| Crystal | Symmetry | Case | Method | Remark | Result |
|---|---|---|---|---|---|
| AsIn₅NP₃ | No. 44 | -3% uniaxial strain along [100] | DFT-PBEsol | - | volume 23 Å³/atom |
| Ba₂MnO₆Te | No. 225 | +0.75% biaxial strain in the (001) plane | PBE0 | not the ground state | lowest optical phonon at the zone centre (negative if imaginary) 94.77 cm⁻¹ |
| phi-AgIn₂ | No. 140 | -4.5% biaxial strain in the (110) plane, other dimensions held | HISS | - | lowest optical phonon at the zone centre (negative if imaginary) 58.23 cm⁻¹ |
| Ga3BNP3 | Amm2 | - | PET-OMAD-S (machine-learned potential) | - | formation energy -0.3 eV/atom |
| Al₂C₂Nb | No. 166 | - | DFT (r2SCAN) | - | formation energy -0.3 eV/atom |
| ClF₆Rb | No. 166 | - | PET-MAD-S 1.6 (machine-learned potential) | - | shear modulus (Hill average) 7.02 GPa; Young's modulus (Hill average) 18.85 GPa; elastic constant C11 38.72 GPa; elastic constant C12 14.67 GPa; elastic constant C13 6.66 GPa; elastic constant C33 45.39 GPa |
| beta-hafnium molybdate | No. 15 | -2% biaxial strain in the (001) plane | DFT-PBEsol | - | volume 12 Å³/atom |
| platinum diselenide | No. 227 | on the lattice of PtS2 | DFT (LDA) | - | calculated smallest direct gap 0.432 eV |
| GeSi | No. 187 | +1.2% shear strain between [0001] and [11-20] | GFN1-xTB (tight binding) | - | energy relative to the unstrained cell 0.326 meV/atom; shear stress 0.376 GPa |
| AlBGaP₃ | No. 20 | - | PET-MAD-S 1.6 (machine-learned potential) | - | bulk modulus 101 GPa |
| Al₄As₂InN₃ | No. 119 | - | DFT (LDA) | - | bulk modulus 123 GPa |
| Al₂GaInN₄ | No. 12 | at 5 GPa | G0W0+BSE | - | refractive index at 589 nm with excitons 2.480 |